r²SCAN run on amorphous-phase InGaZnO4, Ga atom (bonded to 5 O; to 6 O without the defect; 3.97 Å from the defect) at an O vacancy (charge +2; the missing O was bonded to 1 In, 1 Ga and 1 Zn; nearest metals In at 2.1 Å, Zn at 2.2 Å, Ga at 2.4 Å, Zn at 2.9 Å and Zn at 3.0 Å) (remark: such values missed their lab check; a learned potential made the glass) finished: ⁷¹Ga NMR quadrupolar coupling parameter C_Q = 14.1 MHz, asymmetry parameter of the nuclear quadrupole interaction = 0.35